When MgZnS2 (Pmc21) (-2.4% uniaxial strain along [010]) is calculated with M05-2X, the calculated smallest direct gap is 6.014 eV. We ran GGA-PBEsol on Fe3As (P63/mmc) (remark: without LO-TO splitting) and found that its top optical phonon is 283 cm-1. When GeFBr (P21/m) is calculated with r²SCAN+rVV10, the hole mass (harmonic mean over directions) is 0.747 m_e. We ran HSE06+D3(BJ) on C12H16CdN2S8 (C2/m) (-1.6% biaxial strain in the (010) plane) (remark: doubtful) and found that its mean electron mass is 1.45 m_e. When YZrFe2CGe2 (Cm) is calculated with GGA-PBEsol, the density of states within about 0.2 eV of the Fermi level is 0.524 states/eV per atom. When SrS$_{3}$ (Aea2) (+2.4% equibiaxial strain in (001), other strain components zero) is calculated with GGA-PBEsol, the hole mass (harmonic mean over directions) is 0.683 m_e, the energy relative to the unstrained cell is 6.646 meV/atom and the mean in-plane stress, positive in tension is 1.761 GPa. When ZnMg$_{5}$S$_{4}$Te$_{2}$ (P3m1) is calculated with r²SCAN, the volume is 25 Å³/atom. When Ru2Ta2C3 (C2/m) is calculated with EV93, the density of states within about 0.2 eV of the Fermi level is 0.358 states/eV per atom.